Within HSE06, tetragonal In2Lu3Ru4Y3 (No. 139) is found to have a near-Fermi-level density of states (DOS, window half-width ≈ 0.4 eV) of 0.391 states/eV per atom and a maximum zone-centre vibrational frequency of the computational cell of 198.8 cm⁻¹.